We ran r²SCAN on ordered Ge0.5Si0.5O2 in P312, #149 and found that its volume is 16.5 Å³/atom.